Calculated properties

Crystal & Space group & System & Functional & Remark & Result \\
\hline
Ag2CuPS4 & Ama2, no. 40 & - & r2SCAN meta-GGA & doubtful & hole eff. mass (directional harmonic avg.) 0.756 mₑ \\
C4H10N2O2 & Pnma, no. 62 & (100) biaxial strain, ε_∥ = +1.6%, ε_⊥ = 0 & PBEsol+D3 & - & hole eff. mass (directional harmonic avg.) 3.362 mₑ \\
C10H9IN2O & P-1, no. 2 & - & rVV10 & - & hole eff. mass (directional harmonic avg.) 2.722 mₑ; modulus of rigidity (Hill average) 5.54 GPa; aggregate Young's modulus Y (VRH) 14.58 GPa; ν_H 0.317 \\
CuGaClBr3 & P1 & - & PBEsol+D3 & doubtful & hole eff. mass (directional harmonic avg.) 2.078 mₑ \\
Ag2F14Hf2Zn & C2/m, no. 12 & - & DFT (PBEsol) & doubtful: the gap is so narrow that the bands may be inverted & hole eff. mass (directional harmonic avg.) 1.863 mₑ \\
Ca2I6Mn & P-31m, no. 162 & - & rev-vdW-DF2 & doubtful & hole eff. mass (directional harmonic avg.) 1.040 mₑ \\
SnC2N2Se2 & P-1 & at 3 GPa & rev-vdW-DF2 & doubtful & hole eff. mass (directional harmonic avg.) 0.747 mₑ \\
C6H4ClNO & P2_1, no. 4 & at 1.5 GPa & rVV10 & doubtful & hole eff. mass (directional harmonic avg.) 3.897 mₑ \\
BaBiFSe2 & P4/nmm, no. 129 & +0.5% [110] uniaxial strain & DFT (PBEsol) & doubtful: two programs disagree under PBEsol & hole eff. mass (directional harmonic avg.) 0.320 mₑ \\
dicyanogen (C2N2) & Pbca, no. 61 & at 0.5 GPa & rev-vdW-DF2 & - & hole eff. mass (directional harmonic avg.) 2.994 mₑ \\
Cl8Hg2K2Pd & C2/m, no. 12 & +1.5% biaxial strain parallel to (100) & r2SCAN meta-GGA & doubtful & hole eff. mass (directional harmonic avg.) 4.456 mₑ \\
gallium(III) oxide (Ga2O3) & Pnma, no. 62 & +0.75% [100] uniaxial strain & rev-vdW-DF2 & - & hole eff. mass (directional harmonic avg.) 3.113 mₑ; elastic strain energy 0.455 meV/atom; uniaxial stress (+ tensile, − compressive) 1.871 GPa \\
BaCa2Se8Sr & P422, no. 89 & - & SCAN & - & hole eff. mass (directional harmonic avg.) 0.440 mₑ \\
C6H7N3O3 & P2_1/c, no. 14 & - & optB88-vdW & doubtful & hole eff. mass (directional harmonic avg.) 5.200 mₑ \\
Cl6CsNaRbY & F-43m, no. 216 & -0.8% biaxial strain parallel to (001) & r2SCAN meta-GGA & doubtful & hole eff. mass (directional harmonic avg.) 1.755 mₑ \\
Hf2O8TiZr & P-42m, no. 111 & +1% biaxial strain parallel to (001) & r2SCAN meta-GGA & doubtful & hole eff. mass (directional harmonic avg.) 2.657 mₑ \\